LaF3(0001), ligand transfer F* + TiCl4 → Cl* + TiFCl3, which hands Cl to a top La atom (originally bonded to 9 F), surface unit cell of 1.33 nm²; transition-state theory on RPBE//r²SCAN+rVV10 (remark: r2SCAN+rVV10 missed its lab check on barriers; a higher saddle may lie on the way; other bonds change too; the products lie above the transition state; the saddle may be that of another motion); log10 of the rate of crossing the barrier in s⁻¹ (from the gas at 1 Torr, per free site, 350 °C) -4.7
detachment of CH2CHCH2 from surface-bound Mo(CH2CHCH2), with both CH2CHCH2 and Mo staying adsorbed, on Mo(111); optB88-vdW//rev-vdW-DF2 (remark: this method puts whole depositions too far uphill); reaction energy (each species adsorbed separately) 0.25 eV
gaseous ZrCl2I, name: dichloroiodozirconium; B2GP-PLYP-D3(BJ)//ωB97X-D3(BJ) (remark: not checked against measurements); adiabatic ionization energy 7.61 eV
regular Si-O bond near the interface of monoclinic HfO2(001) on amorphous SiO2, 0.6 Å into the amorphous SiO2 from interface 1, total charge 0, reaction: Si-O + H2 → Si-H + H-O; RPBE + transition-state theory with a kT/h prefactor (remark: one path at one site in one model; the bonds that change differ from those named; may include a change elsewhere in the stack; more than one step, with one saddle converged; not checked against measurements); log10 of the zero-point-corrected forward rate per second (at 125 °C) -21.8; log10 of the zero-point-corrected forward rate per second (at 400 °C) -7.4; log10 of the zero-point-corrected reverse rate per second (at 125 °C) 0.1; log10 of the zero-point-corrected reverse rate per second (at 400 °C) 5.6
otherwise bare Si(001)-2×1 surface with a full top layer of As atoms, reaction Al (adatom) + As (top layer) → Al (top layer) + As (adatom) (incorporation of an adatom), surface cell area 2.36 nm²; HSE06-D3(BJ)//r²SCAN+rVV10 (remark: not checked against measurements); incorporation energy (negative if favourable) 0.09 eV
clean Cu(110) surface, reaction Hf(NMe2)4 → C8H23HfN4* + H* (by C-H scission; Hf(NMe2)4 = tetrakis(dimethylamido)hafnium) at a full inhibitor layer of butanethiol (bound by BuSH → C4H9S* + ½ H2; 5.6 per nm²), less one molecule per cell,, at a gas pressure of 10 Pa, in a 1.08 nm² simulation cell; transition-state theory on rev-vdW-DF2//r²SCAN+rVV10 (remark: not checked against measurements; a product has no bond to the surface, and might desorb; the inhibitors move aside, over an unknown barrier; with estimated vibrations); log10 of the reverse rate constant in s⁻¹ (250 °C) 9.6
homogeneous gas reaction Ta(CH3)3Cl2 + SiH2 → Ta(SiH2CH3)(CH3)2Cl2 (bond insertion); ωB97X-D3(BJ); Ta-C distance (broken bond, in the product) 3.88 Å; Ta-C Mayer bond order (broken bond, in the product) 0.00; Ta-Si distance (new bond in the product) 2.62 Å; Ta-Si Mayer bond order (new bond in the product) 0.99; Si-C distance (new bond in the product) 1.88 Å; Si-C Mayer bond order (new bond in the product) 1.11
H-terminated Ge(001)-(2×1) except at the reaction site, reaction SiH3* + H* → SiH2* + H2(g) (elimination from an adsorbed fragment; the group's H leaves with the other site's H) at neighbouring atoms of two dimers in one row (Ge-SiH3 and Ge-H), surface cell area 2.56 nm²; HSE06-D3(BJ)//r²SCAN+rVV10 (remark: not checked against measurements); reaction energy (to the separated products, at the best site found) 1.14 eV
diamond cubic Si (Fd-3m), Ga on Si's site next to S on Si's site, charge +1, atom: Ga with 3 Si at 2.37 Å and 1 S at 2.64 Å, part of the defect; HSE06 ΔSCF on r²SCAN geometries (remark: such values missed their lab check, which had only other elements; one k-point can split like atoms by about 0.3 eV); core-level Ga 2p binding-energy shift (relative to Ga on Si's site at charge -1) 1.43 eV
W(110) surface reaction AlH2(N(CH3)3) → AlH2 + N(CH3)3 (all species adsorbed); rev-vdW-DF2; Al-N distance in the transition state (breaking bond) 3.23 Å; magnitude of the transition state's imaginary frequency (rigid slab) 49 cm-1; net Bader charge on the adsorbate in the transition state 0.25 e; zero-point correction to the forward barrier -0.09 eV
α-cristobalite SiO2(101) with 4.9 single silanols per nm², C atom (in C4H12NO3Si; bonded to 3 H and Si) of the adsorbed product of the step O-SiMe2(NMe2)* + O3 → O-SiMe(NMe2)(CH2-OOOH)* (earlier: SiMe2(NMe2)2 binds at O-H and loses NMe2 as HNMe2), coverage 0.61 per nm²; r²SCAN+rVV10 (remark: the product may have lower forms); bond length C-H 1.09 Å; bond length C-Si 1.85 Å; height above the adsorbate-free surface's top heavy atom 2.6 Å
InGaZnO4 (amorphous), O atom (bonded to 1 In, 1 Ga and 1 Zn; 2.80 Å from the defect) at an O vacancy holding one H (charge -1; as H on metal; the missing O was bonded to 1 In, 1 Ga and 1 Zn; nearest metals In at 1.5 Å, Ga at 1.6 Å, Ga at 2.6 Å, Ga at 3.5 Å and Ga at 3.6 Å); LAK on r²SCAN geometries (remark: such values missed their lab check; a learned potential made the glass; the structure isn't a minimum in HSE06; metals trap two of the electrons, and in HSE06 such forms are almost never as stable as charge +1; the sign means little, as η is near 1); quadrupole coupling C_Q of ¹⁷O 3.82 MHz
amorphous SiCN:H with a hydrogen content of 39 at.% (simulation cell Si36N22C28H54), reaction Si-N + NH3 → Si-NH2 + H-N of one molecule with one Si-N bond, at one 1.72 Å bond taken as typical, where the attacked silicon bonds to 3 N and 1 C and the departing nitrogen to 1 H and 2 Si, making angles of 118° and 128° with the bond; r²SCAN on r²SCAN+rVV10 geometries (remark: not checked against measurements; the glass is a bond-switching model); energy of the molecule beside the bond before it reacts (relative to the free gas and the empty glass) 0.54 eV
MgCu2-type Al2La, Fuchs–Sondheimer p = 0, no grain-boundary scattering, averaged over orientations; RPBE + a Boltzmann size-effect model (remark: not checked against measurements; its bulk resistivity comes from a calculation that missed its lab check); square-wire resistivity at 295 K (5 nm wide) 88.9 μΩ cm; square-wire resistivity at 295 K (10 nm wide) 72.2 μΩ cm; square-wire resistivity at 295 K (20 nm wide) 64.1 μΩ cm; square-wire resistivity at 295 K (50 nm wide) 59.4 μΩ cm
BaP2Ru2 (I4/mmm), geometry optimized at the r²SCAN level; r²SCAN+SOC + Boltzmann transport with a constant mean free path (remark: the same calculation in r2SCAN missed its lab check); apparent carrier density from the size of the mean Hall coefficient at 295 K 2.88 ×10²² cm⁻³; Hall mobility at 295 K per nm of mean free path 0.925 cm²/(V s)
amorphous Si2N2O surface (NH2: 1.7 nm⁻², OH: 3.4 nm⁻², NH: 3.4 nm⁻²) with adsorbed SiH2Cl2, molecular adsorption, coverage 0.85 nm⁻²; rev-vdW-DF2//r²SCAN+rVV10 (remark: not checked against measurements; one small patch, and a learned potential made the glass; the surface is metastable, as it has a lower form); adsorption energy (negative if bound) -0.46 eV
the gas-phase dissociative ionization e⁻ + nHexNH2 → CH3CH2CH2CH2CH2CHNH2 + H⁺ + 2 e⁻, parent molecule: hexylamine; r²SCAN-D4//ωB97X-D3(BJ); thermochemical threshold energy at 0 K 17.25 eV
heavily doped InGaZnO4 (R3m) in which 1.4×10²¹ zirconium atoms per cm³ replace 11.1% of the indium atoms, crystal with separate Ga and Zn layers, neutral dopants in a periodic supercell, undoped r2SCAN lattice parameters, without SOC; HSE06 on r²SCAN geometries (remark: not checked against measurements); Fermi level above the conduction band edge (undoped host with as many electrons in rigid bands) 1.329 eV; density of states at the Fermi level (undoped host with as many electrons in rigid bands) 2e+21 per eV per cm³
bare Ru(0001) as against amorphous HfO2 with 6.7 × 10¹⁴ OH/cm², initial uptake of HfCl4 after the inhibitor bis(dimethylamino)dimethylsilane (100 Pa; a full layer wherever it stays), precursor pressure of 10 Pa; transition-state theory on rev-vdW-DF2//r²SCAN+rVV10 (no better than guessing on published processes) (remark: this method missed its lab check on sticking probabilities; first steps on ideal surfaces, not a film's selectivity; one patch of a glass that a learned potential made; the limits are for a further step that takes 1 s or no time; this approach missed its lab check on selectivity; uptake on HfO2 may be too high; uptake on Ru(0001) may be too high); lower limit of log10 of the uptake rate on Ru(0001) over that on HfO2 (150 °C) -5.2; lower limit of log10 of the uptake rate on Ru(0001) over that on HfO2 (250 °C) -7.5; lower limit of log10 of the uptake rate on Ru(0001) over that on HfO2 (350 °C) -9.0; upper limit of log10 of the uptake rate on Ru(0001) over that on HfO2 (150 °C) -2.1; upper limit of log10 of the uptake rate on Ru(0001) over that on HfO2 (250 °C) -0.6; upper limit of log10 of the uptake rate on Ru(0001) over that on HfO2 (350 °C) -0.4
tetragonal HfO2 (P42/nmc) whose cation sites are 6.25% Gd and 3.12% Ti and whose O sites are 1.56% vacant for charge compensation, fully relaxed, single Hf29Gd2TiO63 SQS; r²SCAN+rVV10; effective coordination number of Gd 7.8; mean bond length of Gd 2.345 Å; effective coordination number of Hf 6.7; mean bond length of Hf 2.136 Å; effective coordination number of Ti 4.4; mean bond length of Ti 1.886 Å
splitting of surface-bound CNH2 into surface-bound CNH and one hydrogen adatom on the (001) face of beta-Mo2N terminated by molybdenum and nitrogen; harmonic transition-state theory on r²SCAN+rVV10//rev-vdW-DF2 (remark: the same calculation in rev-vdW-DF2 missed its lab check on barriers; the program warned about an electronic state); log10 of the backward rate constant in s⁻¹ (300 °C, per site at unit coverages) 1.0
adsorbed CO on bare Ru(0001), molecular adsorption, coverage 0.99 nm⁻²; r²SCAN+rVV10; shortest bond from adsorbate C to surface Ru 1.88 Å; largest change in C-O bond length on adsorption 0.025 Å
Rh(PF3)* dissociation to Rh* + PF3* over Al/Rh-terminated RhAl(110); rev-vdW-DF2 (remark: this method puts whole depositions too far uphill); reaction energy (each species adsorbed separately) 0.05 eV
Al(CH3)Br2(ads) → Al(CH3)Br(ads) + Br(ads) on Al-terminated Al3Ta(110); optB88-vdW//rev-vdW-DF2 (remark: the same calculation in rev-vdW-DF2 missed its lab check); activation barrier from the adsorbed reactant 0.42 eV; energy of the transition state relative to the gas-phase reactant -1.66 eV
a C dangling bond (backed by three Si) near the interface of SiO2 on the polar faces of 4H-SiC (model 3), 1.0 Å into the 4H-SiC from interface 2, the C face, (000-1), of 4H-SiC against SiO2; HISS (remark: one site in one model; the same calculation in HSE06 failed its lab check); transition level above valence band of 4H-SiC (0/-1) 2.32 eV
GaAs (F-43m), ordered alloy with Mg on 1 of 8 Ga sites, neutral Ga7MgAs8 cell of symmetry F-43m, in shear on (111) along [11-2], other stresses relaxed; DFT (r2SCAN); true shear stress (at 21% shear strain) 4.20 GPa; true shear stress (at 24.5% shear strain) 4.57 GPa; true shear stress (at 28% shear strain) 4.84 GPa; true shear stress (at 31.5% shear strain) 4.93 GPa; true shear stress (at 33.2% shear strain) 4.85 GPa; true shear stress (at 35% shear strain) 4.71 GPa
α-Al2O3, defect pair of an oxygen vacancy defect and a hydrogen interstitial defect, charge -3, C1 symmetry, local vibrational mode: the 3rd highest of 3, a bend or wag of H across its bonds to Al and Al; DFT (r2SCAN); harmonic wavenumber 1002 cm-1
lone iridium adatom on suspended monolayer 1H-MoSe2 with one Mo vacancy and its entire first Se coordination shell of six atoms also vacant; RPBE on r²SCAN+rVV10 geometries (remark: the same calculation in r2SCAN+rVV10 missed its lab check; includes a lasting relaxation of the sheet; the empty opening is metastable); binding energy (at its deepest site, against the free atom, positive if bound) 7.55 eV; energy relative to an adatom on the pristine sheet (at its deepest site) -5.36 eV
O2 adsorbed on fluorinated β-Ga2O3(010) with 2.9 terminal and 8.7 bridging F per nm², molecular adsorption, coverage 0.73 nm⁻²; HSE06-D3//r²SCAN+rVV10 (remark: not checked against measurements; the surface is metastable, as it has a lower form); adsorption energy (negative if bound) -0.16 eV
O vacancy near the interface of a Hf0.5Zr0.5O2 and SiO2 bilayer on Si(001), Hf0.5Zr0.5O2 outermost, 0.1 Å into the amorphous SiO2 from interface 3, the second interface of SiO2 with Hf0.5Zr0.5O2, at a site bonded to 2 Hf + 1 Zr; DFT (r2SCAN) (remark: one site in one model; shallow levels aren't counted); stable charge with the Fermi level at the VBM of Si 1 e; stable charge with the Fermi level at the CBM of Si 0.00 e
Si0.5Ge0.5(100)-(2×1), with one Cl on each dimer atom, reaction GeH4 → GeH3* + H*, 1.22 nm² cell; ωB97M-V//r²SCAN+rVV10 (remark: r2SCAN+rVV10 missed its lab check on barriers; one random arrangement of the alloy); activation barrier (from the adsorbed state) 2.03 eV; transition-state energy (relative to the separated reactants) 1.87 eV
sulfur-doped SnO2 (space group P42/mnm) with 3.12% of the oxygen substituted (1.7×10²¹ dopant atoms/cm³), periodic array of neutral dopants, at the undoped r2SCAN lattice, site symmetry m, no spin-orbit coupling; LAK on r²SCAN geometries (remark: not checked against measurements; another form is close in energy, and other methods may prefer it; the valence band edge is ill-defined); theoretical mean energy of the impurity band in the gap (above the valence band edge) 0.31 eV; theoretical bottom of the impurity band in the gap (above the valence band edge) 0.28 eV; theoretical top of the impurity band in the gap (above the valence band edge) 0.36 eV; filling of the impurity band in the gap 100 %; share on S of the impurity band in the gap 45 %; share on S's neighbors of the impurity band in the gap 3 %